First-principles data

Crystal, Space group, System, Method, Result
Sr3BiMn2Ti2O12, C2/m, -, r2SCAN+U, "sizes of spin moments (with spin-orbit coupling, Mn) 2.95 μB"
Y2AlTe, Cmcm, -, r2SCAN+rVV10, elastic constant (C11) 105 GPa; elastic constant (C12) 38.9 GPa; elastic constant (C13) 54.0 GPa; elastic constant (C22) 134 GPa; elastic constant (C23) 33.6 GPa; elastic constant (C33) 109 GPa
CuSn2TeS3, R-3m, -, r2SCAN+rVV10, mean Bader basin volume (Cu) 14.4 Å³; mean Bader basin volume (Sn) 18.0 Å³; mean Bader basin volume (Te) 40.2 Å³; mean Bader basin volume (S) 26.0 Å³
Ni9Zn2Al, P4/mmm, -, r2SCAN, elastic constant (C11) 252 GPa; elastic constant (C12) 169 GPa; elastic constant (C13) 167 GPa; elastic constant (C33) 253 GPa; elastic constant (C44) 134 GPa; elastic constant (C66) 134 GPa
Ca2InSi, P21/m, -, r2SCAN, states at the Fermi level per eV per atom of its element (Ca 3d) 0.31; states at the Fermi level per eV per atom of its element (In 5s) 0.016; states at the Fermi level per eV per atom of its element (In 5p) 0.55; states at the Fermi level per eV per atom of its element (Si 3p) 0.26
AuGa5Te8, C2, -, r2SCAN + spin-orbit coupling, valence spin splitting 15 meV; valence spin splitting coefficient α 0.57 eV Å; conduction spin splitting 0.00 meV; conduction spin splitting coefficient α 0.34 eV Å
ScPdAl3, Pnma, -, r2SCAN, permittivity at 633 nm (ε1) -1.0; permittivity at 633 nm (ε2) 19
Ta3Al, Cmcm, -, r2SCAN, interband ε2 (3 eV) 18; interband ε2 (5 eV) 12
Nb2GaC, R3m, -, r2SCAN, plasma frequency 4.71 eV; rms Fermi velocity 5.35 ×10⁵ m/s; resistivity times mean free path 13.2 ×10⁻¹⁶ Ω m²; lowest plasma frequency 2.43 eV; highest plasma frequency 5.51 eV; resistivity times mean free path along best axis 9.91 ×10⁻¹⁶ Ω m²
Ba2AuNpS5, Cmc21, -, r2SCAN+rVV10, magnetisation 0.013 T; spin polarisation at Fermi level 38 %
SrPdZn2Sn, Imm2, -, r2SCAN, permittivity at 633 nm (ε1) -4.1; permittivity at 633 nm (ε2) 20
TiFe4Pd, F-43m, -, r2SCAN, reflectance (450 nm) 52 %; reflectance (550 nm) 61 %; reflectance (633 nm) 62 %; reflectance (650 nm) 63 %
NiTa8Se8, Pnma, -, r2SCAN, site moments (Ni) 0.05 μB
Ta5Ga2Sb, Fmmm, -, r2SCAN, reflectance (450 nm) 49 %; reflectance (550 nm) 52 %; reflectance (633 nm) 53 %; reflectance (650 nm) 53 %
MgW4Ir5, P4/mmm, 193Ir Mössbauer spectrum, r2SCAN, mean isomer shift against Ir metal 0.75 mm/s
Ca3RhCu, Pmmn, -, r2SCAN, unscreened plasma energy of free electrons 3.43 eV; least unscreened plasma energy over polarisations 2.93 eV; lowest plasmon 9.76 eV; plasmonic quality −ε1/ε2 at 633 nm 0.23; sunlight absorbed by an opaque piece 43 %; daylight through a 10 nm film 36 %
TiV2Sb, P42/mmc, -, r2SCAN, shear modulus 65.2 GPa; Young's modulus 164 GPa; Poisson ratio 0.26; density 6.99 g/cm³; hydrostatic bulk modulus 112 GPa; universal anisotropy index 0.49
Sc3Zr5N8, R-3m, -, r2SCAN, absorption of a small sphere in water (400 to 700 nm) 50 μm²/μm³; absorption of a small sphere in water (700 to 1350 nm) 1.8 μm²/μm³
LaSnBi3, Pbcm, -, r2SCAN+rVV10, states at the Fermi level 0.38 per eV per atom
SrPdO2, Cmcm, -, r2SCAN, nearest neighbours (Pd–O) 2.04 Å; nearest neighbours (Sr–O) 2.52 Å
PdTeO4, C2/c, -, r2SCAN shifted to the HSE06 gap, theoretical onset above band gap 0.08 eV; onset of direct absorption at 10 per μm 2.98 eV; direct absorption at 589 nm 0.00 per μm; efficiency of an ideal solar cell 0.5 μm thick by direct absorption 12.2 %
YNi2Si2, I4/mmm, -, r2SCAN, mean Bader charge (Y) 1.74 e; mean Bader charge (Ni) -0.63 e; mean Bader charge (Si) -0.24 e
ZrS2 (zirconium(IV) sulfide), I4/m, -, r2SCAN+rVV10, electron effective mass 0.94 m_e
Sc2InPuO8, Cmmm, -, r2SCAN, formation energy -2.81 eV/atom
Sc7C2Cl10, C2/m, -, r2SCAN, mean Bader charge (Sc) 1.74 e; mean Bader charge (C) -2.30 e; mean Bader charge (Cl) -0.76 e
Rh2HfGe, Cmcm, -, r2SCAN, interband ε2 (3 eV) 13; interband ε2 (5 eV) 13
NaGdRe4O16·4H2O, P-4n2, -, r2SCAN, nearest neighbours (O–H) 0.97 Å; nearest neighbours (Re–O) 1.72 Å; nearest neighbours (Gd–O) 2.39 Å; nearest neighbours (Na–O) 2.42 Å
CoNiIr, C2/m, -, r2SCAN, "sizes of spin moments (with spin-orbit coupling, Co) 2.05 μB; sizes of spin moments (with spin-orbit coupling, Ni) 0.78 μB; sizes of spin moments (with spin-orbit coupling, Ir) 0.72 μB; net spin moment (with spin-orbit coupling) 3.39 μB per formula unit"
Mg3Cu2Zn, P4/mmm, -, r2SCAN, interband ε2 (3 eV) 3.7; interband ε2 (5 eV) 2.7
Nb2V3Ge, R-3m, -, r2SCAN, "electrons per atom (filled shells, Nb 4d) 4.3; band centre from the Fermi level (filled shells, Nb 4d) -1.76 eV; electrons per atom (filled shells, V 3d) 4.0; band centre from the Fermi level (filled shells, V 3d) -1.49 eV; electrons per atom (filled shells, Ge 4s) 1.3; band centre from the Fermi level (filled shells, Ge 4s) -9.71 eV"
RbLi2MnCl6, P1, -, r2SCAN+U+rVV10, electron effective mass 6.10 m_e
CsMnICl6, C2, -, r2SCAN+U+rVV10, volume 31.4 Å³/atom